According to harmonic transition-state theory on rev-vdW-DF2, the reaction H2O* + O* → 2 OH* on Si-terminated PtSi(011) (axes b < a < c) (remark: this method missed its lab check on barriers; the surface itself rearranges) has a log10 of the forward rate constant in s⁻¹ (200 °C, per site at unit coverages) of 12.8, a log10 of the forward rate constant in s⁻¹ (300 °C, per site at unit coverages) of 12.8 and a log10 of the forward rate constant in s⁻¹ (400 °C, per site at unit coverages) of 12.7.
At the LDA level, wurtzite AlN with 33.3% Cr on the cation sublattice (stress-free, one quasi-random Al32Cr16N48 cell, uniform polarization reversal through the layered hexagonal structure) (remark: not checked against measurements; a structure has almost no gap, so the k-mesh may be too coarse; an electronic state is unsure; a structure wasn't relaxed in its final electronic state) shows an energy of the reversed state relative to the start, with the dopants left in place of -13.5 meV per formula unit.
According to ωB97M-V/SMD//B3LYP-D4, hydrolytic cleavage of the silicon–germanium bond of the SiGe model compound SiH2(OH)-GeH3 by H2O in an aqueous medium (3 further explicit waters, in pure water, associative path) (remark: this method missed its lab check) has an electronic energy of the product complex relative to the separated reactants of -112.1 kJ/mol.
At the r2SCAN on r2SCAN+rVV10 geometries level, a Zr atom (bonded to 4 I, and to 3 Cu of the surface) of intact adsorbed ZrI4 on clean Cu(111) surface (coverage 1.14 per nm²) shows a Bader charge of Zr (ground state) of 1.71 e, a Bader charge of Zr (with the core hole, counting its charge) of 1.25 e and an adsorbate's gain of Bader electrons with the core hole (which overstates the charge transfer) of 1.25.
According to r2SCAN+rVV10, a free-standing (111) film of 5 cation layers cut from polar orthorhombic (Pca21) Hf0.5Zr0.5O2 (polar axis c, Hf and Zr in alternate planes, with 1 × (F⁻ added on the positive face and O replaced by F on the negative face) per 45 Å² cell) (remark: not checked against measurements) has a polar displacement in the film's middle as a share of the bulk's (along the bulk's direction) of 103 %, a polar displacement of the cations relative to the anions in the film's middle (in-plane magnitude) of 0.240 Å and a polar displacement of the cations relative to the anions in the film's middle (toward the positive face) of 0.177 Å.
According to r2SCAN on r2SCAN+rVV10 geometries, a free-standing (011) slab of polar orthorhombic (Pca21) ZrO2 with 8 cation layers (polar axis c, with 1 NH3 taken up on each face per 38 Å² cell) (remark: not checked against measurements; it may have no barrier to the lower form; sensitive to the arrangement of H; only metastable) has a vacuum level at the polarization's positive face minus that at its negative face of -1.94 eV.
According to B2GP-PLYP-D3(BJ)//ωB97X-D3(BJ), the gas-phase dissociation Ta(NtBu)(NEtMe)3 → Ta(NEtMe)3 + NtBu (remark: not checked against measurements) has a bond dissociation energy at 0 K of 6.50 eV.
According to DD-PBE0 on HSE06 geometries, Cr substituting for Al in alpha-Al2O3 (charge 0, spin 3/2, about C3 symmetry, nucleus: Al with 6 O at 1.85 to 1.99 Å, 2.64 Å from the atom with the most spin) (remark: the isotropic part lacks core polarization) has an isotropic ²⁷Al hyperfine coupling a of 0.38 MHz and an axial ²⁷Al hyperfine coupling b (A∥ = a + 2b) of 0.97 MHz.